{"formula": "BaTiNi2Sb2", "sg": "R3m", "case": "-1% uniaxial strain along [0001]", "xc": "MACE-MPA-0 (machine-learned potential)", "volume [Å³ per atom]": 22.9}
{"formula": "HfMoZrTiO8", "sg": "P2", "xc": "DFT-PBEsol", "volume [Å³ per atom]": 13.0}
{"formula": "ordered CdS0.875Se0.125", "sg": "P2/m", "xc": "vdW-DF-cx", "volume [Å³ per atom]": 20.2}
{"formula": "TaNb2WC2", "sg": "P3m1", "case": "-1% biaxial strain in the (0001) plane", "xc": "MACE-MPA-0 (machine-learned potential)", "volume [Å³ per atom]": 13.4}